Calculated properties

## cubic Y2O3 (space group Ia-3, cubic), substitutional Ge on the Y site complexed with substitutional Si on the Y site, ground-state configuration in each charge state
HSE06 results
remark: not checked against measurements
lowest principal elastic dipole moment at charge 0 (positive sign: defect expands the lattice): -11.5 eV
intermediate eigenvalue of the elastic dipole tensor in charge state 0 (positive for lattice expansion): -5.9 eV
largest principal value of the elastic dipole tensor in charge state 0 (positive for lattice expansion): -4.8 eV

## SiCl4(ads) → SiCl3(ads) + Cl(ads) on Si-terminated NiSi2(111) at an Cl precoverage of 8.7 nm⁻², 1.15 nm² surface supercell
r2SCAN+rVV10//rev-vdW-DF2 results
remark: the same calculation in rev-vdW-DF2 missed its lab check on clean surfaces' barriers; the surface itself rearranges; the barrier may be too high, as the path starts above the reactants' lowest state; the layer rearranges into a higher form than its reference, and a lower one may exist; the barrier may be too low, as DFT didn't follow the whole path
activation energy from the adsorbed reactant: 3.35 eV

## reaction step from Al(CH3)2* and NiCl2* to Al(CH3)2Cl* and NiCl* on the Ni(111) facet
harmonic transition-state theory on RPBE//rev-vdW-DF2 results
remark: only an estimate, as no saddle converged
log₁₀(k_1/s⁻¹), forward step, per site with θ = 1 for each adsorbed reactant, T = 200 °C: 6.9
log₁₀(k_1/s⁻¹), forward step, per site with θ = 1 for each adsorbed reactant, T = 300 °C: 7.8
log₁₀(k_1/s⁻¹), forward step, per site with θ = 1 for each adsorbed reactant, T = 400 °C: 8.5

## thermal ALD cycle W(C6H6)2 / purge / H2O / purge for W on W(110), doses: 10 Pa for 2 s then 100 Pa for 10 s, with 5 s purges
a mean-field microkinetic model on optB88-vdW//rev-vdW-DF2 (worse than guessing on published processes) results
remark: this model missed its lab check; the model has no sink for the precursor's carbon, so any that stays limits growth; saturation is unsure, as dense layers rebuild the surface; self-limited growth, with solid WC favoured
net W GPC at 400 °C: 0.82 atoms/nm²

## a-InGaZnO (In:Ga:Zn = 4:1:1), In atom (bonded to 6 O; 3.65 Å from the defect) at an O vacancy (charge +2; the missing O was bonded to 3 In; nearest metals In at 2.3 Å, In at 2.4 Å, In at 2.8 Å, In at 3.6 Å and In at 3.6 Å)
HSE06 on r2SCAN geometries results
remark: such values missed their lab check, which had only other elements; a learned potential made the glass; includes a lasting rearrangement of the glass
¹¹⁵In NQCC (C_Q): 140 MHz

## beta-Ga2O3, substitutional Te on the O site, charge state +2, at the O site coordinated by 3 Ga at 1.84–1.94 Å
r2SCAN results
q_Bader(Ga) for one atom 4.3 Å from the defect center: 1.97 e
q_Bader(O) for one atom 4.3 Å from the defect center: -1.30 e
q_Bader(O) for one atom 4.7 Å from the defect center: -1.30 e

## MgZn7Se8 (space group F-43m), interstitial Fe, an ordered alloy
r2SCAN with HSE06 band edges results
remark: a lower state may be missing; a further charge may be stable
minimum stable charge q_min: 0.00 e

## NO adsorption complex on Si0.5Ge0.5(100)-(2x1) at an chlorine coverage of one atom per dimer atom, coverage 0.82 per nm², reacted: its N on 1 Ge and 1 Si, its O on 1 Si, inserted into a surface bond, and in the surface 2 Ge-Si bonds opened
r2SCAN+rVV10 results
remark: not checked against measurements; one random arrangement of the alloy; other products may be lower
energy of reactive adsorption from the gas phase, negative for exothermic adsorption: -1.11 eV

## gas-phase dissociation GaMe2(iPr-amd)⁺ → GaMe2⁺ + iPr-amd, iPr-amd: N,N'-diisopropylacetamidinato
ωB97M-V//ωB97X-D3(BJ) results
remark: not checked against measurements
0 K dissociation energy: 2.93 eV

## the reaction SiH2I2* → SiHI2* + H* on Si-terminated CoSi2(111) precovered with 6.3 I per nm², 1.12 nm² cell
r2SCAN+rVV10//rev-vdW-DF2 results
remark: the same calculation in rev-vdW-DF2 missed its lab check on clean surfaces' barriers; the layer has a lower arrangement that the search missed; the clean surface's value is doubtful
change in apparent activation energy relative to the clean surface, both measured from the gas phase: 0.58 eV

## MoC (space group P-6m2), Sn on C's site
r2SCAN results
net Bader charge of tin: 0.11 e
local magnetic moment on Sn: 0 Bohr magnetons
relaxation volume ΔV_rel: 18.7 Å^3
d_min(Sn-Mo): 2.42 Å
d_min(Sn-C): 2.84 Å

## amorphous gallium zinc oxide with an atomic Ga:Zn ratio of 1:5, O atom (neighbours Ga at 1.88 Å (which has 4 O), Zn at 1.94 Å (4 O), Zn at 2.00 Å (4 O), Zn at 2.01 Å (4 O)), sample 7, generated by quenching, no defect introduced, smeared by 1 eV, energy axis anchored to the peak position measured for ZnO
LAK with a full core hole on r2SCAN geometries results
remark: not checked against measurements; a learned potential made the glass
σ_peak of the O K-edge absorption (single peak): 1.35 Mb

## hexagonal Re (space group P6_3/mmc, hexagonal), unsupported nanowire of diameter 0.77 nm with its axis along [10-10], made, 15 atoms/cell, 300 K, I ∥ wire axis
RPBE on rescaled r2SCAN geometries results
remark: not checked against measurements
G_ball: 3.49 G₀
G_ballistic/A: 0.576 ×10¹⁵ S/m²
(G_bal/A)/(G_bal/A)_bulk: 0.523
σ/σ_bulk (same constant τ): 0.242

## pristine β-Si3N4(0001), C atom (in C6H14NSi; bonded to 2 H and C, and to Si of the surface; C-C 1.54 Å, C-surface Si 1.89 Å) of reacted SiH3(NiPr2) (split into C6H14NSi (on N and Si), H (on Si) and 2 × H (on N)), surface concentration Γ = 0.67 nm⁻²
r2SCAN ΔSCF on r2SCAN+rVV10 geometries results
remark: not checked against measurements; the surface is metastable, as it has a lower form; other products may be lower
ΔBE(C 1s) vs. C bonded to 3 H and C in SiH3(NiPr2)(g): -1.01 eV
ΔBE_initial-state(C 1s) vs. C bonded to 3 H and C in SiH3(NiPr2)(g): 0.71 eV
final-state contribution to the C 1s core-level shift relative to C bonded to 3 H and C in gas-phase SiH3(NiPr2): -1.72 eV

## amorphous-phase GeSe, reaction Ge-Ge + NH3 → Ge-NH2 + H-Ge of one molecule with one Ge-Ge bond, chosen typical bond 2.6 Å, attacked Ge 3×Se + 1×Ge, leaving Ge 2×Se + 1×Ge at 94°, 103° to the bond
r2SCAN+rVV10 results
remark: barely checked against measurements; a learned potential made the glass; other bonds change too; probably about 0.2 eV too low, to judge by coupled cluster on molecules; includes the molecule's move from another atom, where it may react more easily; the attacked bond doesn't fully break
barrier height from the molecule's lowest-energy configuration adjacent to the bond: 1.92 eV

## bixbyite In2O3 (space group Ia-3, cubic), substitutional Ti on the In site complexed with substitutional Zn on the In site, ground-state configuration in each charge state
DD-r2SCAN results
remark: not checked against measurements
lowest principal elastic dipole moment at charge 0 (positive sign: defect expands the lattice): -15.0 eV
intermediate eigenvalue of the elastic dipole tensor in charge state 0 (positive for lattice expansion): -10.0 eV
largest principal value of the elastic dipole tensor in charge state 0 (positive for lattice expansion): -9.6 eV

## amorphous indium gallium oxide with an atomic In:Ga ratio of 3:1, In atom (bonded to 7 O; to 6 O without the defect; 3.99 Å from the defect) at interstitial H (charge -1; as H on metal; nearest metals In at 1.8 Å, In at 1.9 Å, In at 2.9 Å, In at 3.2 Å and In at 3.3 Å)
LAK on r2SCAN geometries results
remark: such values missed their lab check, which had only other elements; a learned potential made the glass; usually not the lowest form at this charge
¹¹⁵In NQCC (C_Q): -171 MHz

## Sn on Ga's site with added H near the interface of amorphous Al2O3 on β-Ga2O3(-201), at a depth of 7.0 Å inside the β-Ga2O3, measured from interface 1
HISS results
remark: one site in one model; its depth differs with its charge; not checked against measurements
binding energy (positive if bound) relative to a free H atom (Fermi level at the VBM of β-Ga2O3): 5.47 eV
binding energy (positive if bound) relative to a free H atom (Fermi level at mid-gap of β-Ga2O3): 2.79 eV
binding energy (positive if bound) relative to a free H atom (Fermi level at the CBM of β-Ga2O3): 0.12 eV

## bare Al(111) surface, band of the C-C stretch of CH bonded to two C and Ru (mixed with the bend of CH bonded to two C and Ru; the higher in wavenumber of 2 such; 2 modes per cell) at the reacting site after the step RuCp2 → Ru(C5H5)* + C5H5*, 1.1 nm² supercell
rev-vdW-DF2 results
remark: not checked against measurements; the product may have lower forms
infrared band strength per cell for out-of-plane polarisation: 0.2 km/mol

## HI adsorbed on Si-terminated tetragonal WSi2(112) precovered with 14.5 F per nm², 1.24 nm² cell
rev-vdW-DF2 results
remark: this method missed its lab check on clean surfaces; the surface itself rearranges; the layer rearranges into a lower form than its reference; an adsorbed state may be short-lived; the layer has a lower arrangement that the search missed; may include a further rebuilding of the surface
adsorption energy difference from the bare surface (positive if weaker): 0.10 eV

## triclinic ordered GeSe0.75S0.25 (space group P-1, triclinic), Pt interstitial, ordered alloy
r2SCAN+rVV10 with HSE06 band edges results
remark: a lower state may be missing; a further charge may be stable; a charge may not be stable
highest stable charge state: 2 e
minimum stable charge q_min: 0.00 e

## In DB (neighbors: 2 As, 1 O) near the HfO2/InAs(001) interface (In-terminated InAs), 0.3 Å into the InAs from interface 1, the upper cation-terminated (001) face of InAs against HfO2, total charge 0, reaction: In• + H2 → In-H + H
HISS results
remark: one path at one site in one model; not checked against measurements
asymptotic reaction energy (separated reactants to separated products): 1.83 eV

## amorphous-phase TiSi2O6, one Xe atom, at one cell's bottleneck, in a ring of 2 Ti, 4 Si and 6 O atoms, centred 1.86 Å from the nearest atom of the undisturbed glass, closest contact Xe to O 2.79 Å
r2SCAN on r2SCAN+rVV10 geometries results
remark: not checked against measurements; a learned potential made the glass
bottleneck energy of the easiest permeation path through the glass, relative to the permeant in vacuum: 3.65 eV
migration energy E_m (deepest site to the peak of the lowest-barrier path across the glass): 3.46 eV

## cassiterite (SnO2), O-site vacancy, total spin moment of 0 μB in the +2 charge state and 1 μB in the +1 charge state
HSE06 results
remark: such barriers missed their lab check, and real ones can be far lower
classical hole-capture energy barrier from the crossing of the configuration-coordinate curves, initial charge +1: 0.56 eV